DFT results

hexagonal CsNa2 (P63/mmc, No. 194); DFT-PBEsol; N(E) within ~0.4 eV of E_F: 0.594 states/eV per atom
trigonal Al4B19GeSb24 (P3m1, No. 156); DFT-PBEsol; N(E) within ~0.4 eV of E_F: 0.141 states/eV per atom